formula & system & method & remark & log10(rate/s⁻¹) per free site from the gas at 1 Torr, 400 °C \\
\hline
α-cristobalite SiO$_2$(101) terminated by 4.9 non-geminal single silanol groups per nm² & reaction O-Co(C5H5)* + N2H4 → O-Co(NHNH2)* + CpH (co-reactant's ligand exchange; following O-H* + CoCp2 → O-Co(C5H5)* + CpH; the grafted Co is bonded to one O and one OH of the surface), surface supercell of 1.63 nm² & transition-state theory on rev-vdW-DF2//r²SCAN+rVV10 & r2SCAN+rVV10 missed its lab check on barriers; a lower path may exist; a spin crossing wasn't calculated; its electronic state is in doubt; the products lie above the transition state; the reference surface isn't in its lowest form & 2.8 \\